padmaite (BiPdSe), (110) surface, Se termination above Pd
functional: r²SCAN
work function: 5.04 eV

C5H10CuO6 in P21, (100) surface, ending in H (out of CuH2) over O (out of CO), H (out of HO), O (out of HO), HO, C (out of CO), O, H, CuH (out of CuH2) and H, from the bulk band edges
functional: r²SCAN+rVV10
electron affinity: 4.13 eV

roquesite (CuInS₂), Cu monovacancy, at the chemical potential limit most favorable to the defect
functional: r²SCAN with HSE06 band edges
formation energy with Fermi level at valence band top (charge 0): 0.79 eV
formation energy with Fermi level at valence band top (charge -1): 0.85 eV

Al8SiO14 in Pmc21, neutral O vacancy, site 2a at 0 0.34 0.96, O-rich
functional: r²SCAN
formation energy: 5.90 eV

Li₃SmSb₂ in P3̄m1, Sb monovacancy
functional: HSE06
remark: further charges may be stable; 4f levels left out
transition level above valence band (+1/0): 0.07 eV
transition level below conduction band (+1/0): 0.00 eV

Ca₂Mg₂GeSi in P4mm, H interstitial defect
functional: HSE06
transition level above valence band (0/-1): 0.01 eV
transition level below conduction band (0/-1): 0.48 eV

Pb₂Ti₃O₈ in C2/m, Ti monovacancy, Wyckoff position 4h (0, 0.26, 0.5), at the chemical potential limit most favourable to the defect
functional: r²SCAN+rVV10 with HSE06 band edges
remark: further charges may be stable
formation energy with Fermi level at valence band top (charge +2): 3.69 eV
formation energy with Fermi level at valence band top (charge +1): 4.06 eV
formation energy with Fermi level at valence band top (charge 0): 4.26 eV
formation energy with Fermi level at valence band top (charge -1): 4.37 eV
formation energy with Fermi level at valence band top (charge -2): 4.59 eV
formation energy with Fermi level at valence band top (charge -3): 5.30 eV

beta-Si₃N₄ in P6₃/m, O interstitial defect
functional: HSE06
transition level above valence band (+1/0): 0.08 eV
transition level below conduction band (+1/0): 5.70 eV